Calculated properties

optB88-vdW run on 1T-chromium disulfide (remark: without LO-TO splitting) finished: top optical phonon = 330 cm-1
PBEsol run on zinc metastannate (ZnSnO3) (C2/m, monoclinic) finished: mean electron mass = 0.17 m_e
PBEsol run on Ni3Sn-type Rh3Mo finished: density of states within about 0.2 eV of the Fermi level = 0.841 states/eV per atom
r²SCAN+rVV10 run on rock-salt SnSb (Fm-3m), +2.4% biaxial strain in the (001) plane finished: lowest optical phonon at the zone centre (negative if imaginary) = 16.46 cm⁻¹